{"formula": "post-perovskite NaOsO₃", "case": "NM calculation", "xc": "r²SCAN", "crystal density [g/cc]": 8.09, "E_coh per atom [eV atom⁻¹]": 4.88, "electronic density of states at the Fermi level N(EF) [per eV per atom]": 0.569}
{"formula": "Ge₂TeI₂", "sg": "R-3m", "xc": "r2SCAN, averaged at 300 K", "avg. mh* [m₀]": 0.37}
{"formula": "Na5As2H", "sg": "Amm2", "xc": "r2SCAN with independent particles and r2SCAN's gap, at long wavelengths", "IPA birefringence Δn(0) in the static limit": 0.142, "long-wavelength refractive index (IPA)": 2.46}
{"formula": "strontium trisulfide", "sg": "P-42₁m", "xc": "r²SCAN", "net spin moment [μ_B/atom]": 0.0}